First-principles data

Ag1 Ni7 (Fm-3m) | HSE06 (remark: doubtful) | DOS within ~0.2 eV of EF 0.198 states/eV per atom
Pt1 Rh3 Sr2 (R-3m) | rev-vdW-DF2 | DOS within ~0.2 eV of EF 0.913 states/eV per atom